* Ca2CuP2Pd (space group P-6m2), silver-on-palladium substitution, 1 in 4: optB86b-vdW (remark: doubtful) density of states within about 0.4 eV of the Fermi level 0.208 states/eV per atom
* Pd5Sn (space group R32): AM05 density of states within about 0.4 eV of the Fermi level 0.792 states/eV per atom